Simulation summary

- amorphous SiO2 surface with Si-CH3 species at an areal density of 4.1 nm⁻², C atom (in CH3; bonded to 3 H, and to Si of the surface) of reacted AlMe3 (split into C2H6Al (on O) and CH3 (on Si)), surface coverage 0.69 nm⁻²: r2SCAN ΔSCF on r2SCAN+rVV10 geometries (remark: its lab check passed, but had no case like this; one small patch, and a learned potential made the glass; other products may be lower) C 1s binding energy (referenced to the vacuum level of the adsorbate-free surface, calibrated to one measured line) 289.29 eV
- Ru(0001), with a quarter layer of O in hcp hollows (2×2), C atom (bonded to 3 H and N; one of 6 alike) of intact adsorbed SiH(NMe2)3, coverage 0.99 per nm²: r2SCAN ΔSCF on r2SCAN+rVV10 geometries (remark: its lab check passed, but had no case like this; at best metastable, as a reacted form is lower; the hole is probably overscreened in this small cell) C 1s core-level binding energy (CLBE, Fermi-level reference, aligned to one measured peak) 286.17 eV
- amorphous Al2O3 surface with OH at an areal density of 7.2 nm⁻², C atom (bonded to O and 2 C; one of 2 alike) of intact adsorbed acetylacetone (enol), surface coverage 0.90 nm⁻²: HSE06 ΔSCF on r2SCAN+rVV10 geometries (remark: one small patch, and a learned potential made the glass; the surface is metastable, as it has a lower form; less sure, as electrons probably drifted into a level that the hole pulls down) C 1s binding energy (referenced to the vacuum level of the adsorbate-free surface, calibrated to one measured line) 293.35 eV
- clean Mo(110) surface, C atom (in C6H5S; bonded to H and 2 C, and to Mo of the surface; C-C 1.43 to 1.46 Å, C-surface Mo 2.23 Å; one of 2 alike) of reacted PhSH (split into C6H5S (on Mo) and H (on Mo)), surface coverage 0.89 nm⁻²: r2SCAN ΔSCF on r2SCAN+rVV10 geometries (remark: its lab check passed, but had no case like this; other products may be lower) C 1s core-level binding energy (CLBE, Fermi-level reference, aligned to one measured peak) 284.02 eV
- bare (-111) surface of monoclinic HfO2, C atom (bonded to 3 H and N; C-N 1.49 Å) of intact adsorbed SiMe3(NMe2), surface coverage 0.76 nm⁻²: PBEsol ΔSCF on r2SCAN+rVV10 geometries (remark: its lab check passed, but had no case like this) C 1s binding energy (referenced to the vacuum level of the adsorbate-free surface, calibrated to one measured line) 290.72 eV